Computed values

## monoclinic HfO2 in P21/c, S on O's site next to W on Hf's site, charge -1, spin 3/2, on the O site with 3 Hf at a mean 2.08 Å, about C1 symmetry, nucleus: Hf with 7 O at 2.05 to 2.31 Å, 3.13 Å from the atom with the most spin
DFT-HSE06 results
remark: hardly checked against measurements for such a metal; the isotropic part lacks core polarization
¹⁷⁷Hf principal hyperfine coupling constant (smallest in magnitude): 5.68 MHz
¹⁷⁷Hf principal hyperfine coupling constant (middle by magnitude): 5.95 MHz
hafnium-177 hyperfine interaction tensor eigenvalue farthest from zero: 6.21 MHz